Calculated properties

| Crystal | Space group | System | Theory | Mean lattice thermal conductivity in r2SCAN at 300 K [W/(m K)] | Lattice thermal conductivity in its worst direction at 300 K by the Boltzmann equation in r2SCAN [W/(m K)] | Ratio of the best direction's lattice thermal conductivity to the worst's at 300 K by the Boltzmann equation in r2SCAN | Mean width of the phonons, as a share of their frequency, at 300 K by the Boltzmann equation in r2SCAN [%] | Share of the lattice thermal conductivity that is tunnelling between modes at 300 K by the Boltzmann equation in r2SCAN [%] |
|---|---|---|---|---|---|---|---|---|
| Cu2BeGeSe4 | I-4 | temperature: 300 | Boltzmann equation in r2SCAN | 8 | 7.94 | 1.01 | 1.57 | 1.40 |
| GeSiO₄ | No. 20 | temperature: 300 | Boltzmann equation in r2SCAN | 5.08 | 3.88 | 1.80 | 2.70 | 9.00 |
| ZnBe4Te5 | I-4 | temperature: 300 | Boltzmann equation in r2SCAN | 22.2 | 22.06 | 1.01 | 0.50 | 0.00 |
| GaAlN₂ | No. 156 | temperature: 300 | Boltzmann equation in r2SCAN | 186.4 | 132.79 | 1.61 | 0.31 | 0.03 |
| GaGeP | No. 156 | temperature: 300 | Boltzmann equation in r2SCAN | 39.6 | 28.66 | 1.57 | 0.60 | 1.00 |
| wurtzite BeS | No. 186 | temperature: 300 | Boltzmann equation in r2SCAN | 119.3 | 115.94 | 1.04 | 0.32 | 0.03 |
| MgZnO2 | P3m1 | temperature: 300 | Boltzmann equation in r2SCAN | 44.9 | 34.85 | 1.43 | 0.86 | 0.25 |
| ZnCrO₄ | No. 63 | temperature: 300 | Boltzmann equation in r2SCAN | 4.7 | 3.72 | 1.68 | 3.04 | 7.56 |